Crystal, Symmetry, System, Theory, Remark, Result, experimental value
trigonal Ba3 P24 Th20, "P-3m1, No. 164", -, r2SCAN meta-GGA, -, mean atomic volume 27.3 Å³ per atom, -
Cr2CN, P-6m2, -, r2SCAN meta-GGA, -, mass density 6.72 g/cm^3; E_hull (compound itself excluded from the hull) 165 meV/atom; cohesive energy per atom 5.11 eV atom⁻¹; DOS(EF) 0.48 per eV per atom, -
monoclinic Li1 Mo8 O32 Zn7, "C2, No. 5", -, r2SCAN meta-GGA, the magnetic order is undecided, site magnetic moment (max.) 0.06 μ_B; net magnetization 0.02 T; absolute spin polarisation at the Fermi level 53 %; energy change from FM to the most stable non-FM ordering 1 meV per magnetic atom, -
monoclinic B3 V1, "C2/m, No. 12", -, r2SCAN meta-GGA, -, mean atomic volume 7.5 Å³ per atom, -
trigonal B20 Hg4 Sc11, "P-3m1, No. 164", -, r2SCAN meta-GGA, -, total magnetic moment per atom 0.00 μ_B/atom, -
trigonal Bi1 I2 Li1 Te1, "P3m1, No. 156", -, r2SCAN+rVV10, -, modulus of rigidity 8 GPa; elastic modulus (E) 20 GPa, -
trigonal Cd2 F2 S1, "P-3m1, No. 164", -, HSE06 hybrid DFT, -, calculated electronic band gap 2.22 eV, -
Ba2Bi2O5, Pbam, -, r2SCAN+U, -, formation enthalpy -2.15 eV atom⁻¹, -
Tl2WO4, P-1, (10-1) surface, r2SCAN+rVV10, -, IP 5.59 eV, -
monoclinic Ni2 O8 Si2 Ti1, "Pc, No. 7", -, r2SCAN+U, -, modulus of rigidity 72 GPa; elastic modulus (E) 181 GPa, -
tetragonal B1 Be6 N4 O4 P1, "P-42m, No. 111", -, HSE06 hybrid DFT, -, calculated electronic band gap 5.41 eV, -
rhombohedral K1 Lu2 Te4, "R-3m, No. 166", -, r2SCAN meta-GGA, -, mean atomic volume 34.5 Å³ per atom, -
trigonal LiAs (lithium monoarsenide), "P3221, No. 154", -, r2SCAN meta-GGA, -, formation enthalpy -0.49 eV atom⁻¹, -
Mg2HfTe4, P4122, -, r2SCAN+rVV10, -, modulus of rigidity 16 GPa; elastic modulus (E) 44 GPa, -
trigonal B6 In5 La1 O18, "P-3, No. 147", -, r2SCAN meta-GGA, -, mean atomic volume 11.0 Å³ per atom, -
cubic strontium zirconium trioxide, -, -, r2SCAN meta-GGA, -, mass density 5.28 g/cm^3; E_hull (compound itself excluded from the hull) 51 meV/atom; cohesive energy per atom 6.73 eV atom⁻¹, "density 5.48 g/cm³ (cubic, theoretical density)"
orthorhombic Fe3 Ga1 Pt1 Rh1, "Imm2, No. 44", -, r2SCAN meta-GGA, -, mass density 11.21 g/cm^3; E_hull (compound itself excluded from the hull) 40 meV/atom; cohesive energy per atom 5.00 eV atom⁻¹; DOS(EF) 0.37 per eV per atom, -
trigonal C16 Hf20 In1 Sb8, "P-3m1, No. 164", -, r2SCAN+rVV10, -, mean atomic volume 17.1 Å³ per atom, -
cubic Be4 Si1 Tc1, "F-43m, No. 216", -, r2SCAN meta-GGA, -, mass density 4.87 g/cm^3; E_hull (compound itself excluded from the hull) 32 meV/atom; cohesive energy per atom 4.59 eV atom⁻¹; DOS(EF) 0.36 per eV per atom, -
trigonal C1 N2 Sr1 Zr2, "P-3m1, No. 164", -, r2SCAN meta-GGA, -, formation enthalpy -1.35 eV atom⁻¹, -
Sb15IF48, Cm, (310) surface, r2SCAN+rVV10, perhaps lowered by a distortion, specific surface energy 0.29 J/m2, -
monoclinic Cl3 Ga7 H3 P7, "Cm, No. 8", -, HSE06 hybrid DFT, -, calculated direct band gap 2.97 eV; calculated energy gap including spin-orbit interaction 2.76 eV, -
Li3Sr4CuAs4, P63/mmc, -, r2SCAN+rVV10, -, mean atomic volume 23.0 Å³ per atom, -
tetragonal Co5 Sb5 Ta4, "I-4, No. 82", Fe substitutional on Co, "the study of a defect (r2SCAN, against HSE06's band edges)", -, "defect formation energy (DFE) with EF at the center of the band gap, under defect-favoring growth conditions 0.51 eV", -